NbMoC2 (space group P63/mmc) by TPSS => average DOS within approximately ±0.4 eV of the Fermi level 0.763 states/eV per atom
CoPdMnNi (space group #166), m/n superlattice, m = 2, n = 2 by r2SCAN meta-GGA => average DOS within approximately ±0.4 eV of the Fermi level 0.779 states/eV per atom, spin polarization near the Fermi level -56.72 %, largest single-site spin moment (m_max) 3.699 μ_B
FeCoPt6 (space group #225), m/n superlattice, m = 1, n = 1 by HSE06 hybrid DFT => average DOS within approximately ±0.4 eV of the Fermi level 0.401 states/eV per atom, spin polarization near the Fermi level 14.25 %, largest single-site spin moment (m_max) 3.754 μ_B
NiSi (space group #59) by AM05 => average DOS within approximately ±0.4 eV of the Fermi level 0.282 states/eV per atom